Calculated properties

Task: estimate the HSE06 hybrid DFT result for InAl2C (P63/mmc).
Answer: density of states within about 0.2 eV of the Fermi level 0.116 states/eV per atom

Task: estimate the HSE06 hybrid DFT result for the (11-20) surface of LaNiCuGa (R3m) (4.2 Å film).
Answer: density of states within about 0.2 eV of the Fermi level 0.781 states/eV per atom

Q: What does r2SCAN+SOC give for the (010) surface plane of triclinic Pd5Au4Ag2 (P-1) (slab thickness = 14.5 Å)?
A: The density of states within about 0.2 eV of the Fermi level is 0.529 states/eV per atom.

Task: estimate the DFT (PBEsol) result for BaLaBi (I4/mmm).
Answer: density of states within about 0.2 eV of the Fermi level 1.284 states/eV per atom, shear modulus (Hill average) 14.22 GPa, Young's modulus (Hill average) 37.28 GPa, elastic constant C11 50.61 GPa, elastic constant C12 17.00 GPa and elastic constant C13 26.93 GPa